PET-MAD-S 1.6 (machine-learned potential) predicts that GeSi$_5$C$_5$Sn (P3m1, trigonal) has a bulk modulus of 169 GPa.

GGA-PBEsol predicts that ScAgOSe (P4/nmm, tetragonal) has a formation energy of -1.82 eV per atom.

PET-OMat-S (machine-learned potential) predicts that CrCu$_2$ScN (P4/mmm, tetragonal) has an elastic Debye temperature of 411.5 K.

PET-OMat-S (machine-learned potential) predicts that BeZnSn$_2$P$_2$As$_2$ (P1, triclinic) has a volume of 23.0 Å³ per atom.

GGA-PBEsol gives TaCu5 (P-62m) a phonon-limited resistivity at 300 K of 13.4 μΩ cm.

vdW-DF3-opt2 gives Ga$_2$Al$_2$NP$_3$ (C2, monoclinic) a volume of 17.7 Å³ per atom.

optPBE-vdW gives Pb2AlNbO6 (I4/m) (remark: without LO-TO splitting) a highest zone-center phonon of 777 cm⁻¹.

GGA-PBEsol gives CsNaCdO$_2$ (C2/m, monoclinic) an electron effective mass of 0.29 electron masses.

rVV10 predicts that HfTeH2 (R-3m) has a formation energy of -0.50 eV per atom.

DFT-LDA gives Al$_3$PAs$_2$ (I$\bar{4}$m2, tetragonal) ((110) plane strained biaxially by -0.8%) a volume of 21.4 Å³ per atom.

LAK gives Pb2SnSTe2 (P3m1) (remark: doubtful: it relaxed to a cell whose proportions differ from the given one's by over 8%) a volume of 35.5 Å³ per atom.

r²SCAN gives HfSnSi$_2$O$_8$ (I$\bar{4}$m2, tetragonal) a volume of 10.7 Å³ per atom.